DFT results

r²SCAN gives Sr2Pd3Sn2 (C2/m) a formation energy of -0.7 eV/atom.
r2SCAN+U gives Ba2La2CoW2O12 (R-3m) a formation energy of -2.9 eV/atom.
r²SCAN gives FePd12Cu6 (R-3) a formation energy of -0.1 eV/atom.
r²SCAN gives HfTa6Mo2 (C2/m) a formation energy of -0.1 eV/atom.
r2SCAN+rVV10 predicts that AsP (R-3m) has a formation energy of 0.0 eV/atom.
r²SCAN gives Co6NiPd (C2/m) a formation energy of 0.0 eV/atom.
r²SCAN gives Tl2PbMgO6 (R3) a formation energy of -1.3 eV/atom.
r2SCAN+U+rVV10 predicts that CsPb2NiCl8 (P-1) has a formation energy of -1.3 eV/atom.
r²SCAN gives La2ReOs2B5 (C2) a formation energy of -0.5 eV/atom.
r²SCAN predicts that Sc4PtC2 (Cmcm) has a formation energy of -0.8 eV/atom.
r2SCAN+rVV10 predicts that C6H2N3Cl3 (P21) has a formation energy of 0.1 eV/atom.
r2SCAN+rVV10 gives LaYO2I2 (P4mm) a formation energy of -3.1 eV/atom.
r²SCAN gives Ti3Mo2Ga (P4/mmm) a formation energy of -0.3 eV/atom.
r²SCAN predicts that K3CeF8 (Pm-3m) has a formation energy of -3.2 eV/atom.
r²SCAN gives Zr6NbIn (Pm-3) a formation energy of -0.1 eV/atom.
r2SCAN+rVV10 gives Tc(CO)3(OH)·H2O (I-4) a formation energy of -1.0 eV/atom.